Task: estimate the DFT-r2SCAN result for a pair made of Ga on a lattice site and In on a lattice site in c-Si (total magnetization (μB): 1 for q = -1, 0 for q = -2) (remark: the pair isn't bound at some charges; one charge would lose its carrier to a band; this method missed its lab check).
Answer: (1-/2-) double acceptor level above the valence band 0.87 eV and (1-/2-) double acceptor level below the conduction band -0.10 eV